According to DFT-r2SCAN, an In atom (bonded to 4 O; 3.96 Å from the defect) at an O vacancy holding one H (charge -1; as H on metal; the missing O was bonded to 2 Ga and 1 Zn; nearest metals Zn at 1.5 Å, Ga at 1.7 Å, Ga at 2.1 Å, In at 3.3 Å and In at 3.8 Å) in amorphous InGaZnO4 of low density (5.24 g/cm³) (remark: not checked against measurements; a learned potential made the glass; metals trap two of the electrons, and in HSE06 such forms are almost never as stable as charge +1; without the cell's charged background, about 0.2 eV higher per unit of positive charge; with the core hole its sign may differ) has an In 1s XPS binding energy shift (initial-state approximation) referenced to the mean of all In sites in the defect-free film of 0.30 eV and an initial-state indium 1s core-electron binding energy minus that of the same atom without the defect of -0.02 eV.
At the DFT-r2SCAN level, an In atom (bonded to 6 O; 3.82 Å from the defect) at an O vacancy (charge 0; the missing O was bonded to 4 In; nearest metals In at 1.9 Å, In at 2.1 Å, In at 2.3 Å, In at 2.3 Å and In at 3.4 Å) in a-InGaZnO (In:Ga:Zn = 10:1:1) (remark: not checked against measurements; a learned potential made the glass; with the core hole its sign may differ) shows an In 1s XPS binding energy shift (initial-state approximation) referenced to the mean of all In sites in the defect-free film of -0.57 eV and an initial-state indium 1s core-electron binding energy minus that of the same atom without the defect of -0.02 eV.